Computed values

WC run on tetragonal AgNi2Ga (P4/mmm, no. 123), on the lattice of PdNi2Ga finished: magnetic moment = 0.00 Bohr magnetons per atom
DFT (LDA) run on ScAgCuZn (F-43m) finished: density of states within about 0.2 eV of the Fermi energy = 0.596 states/eV per atom, mean Fermi speed = 5.093 10⁵ m/s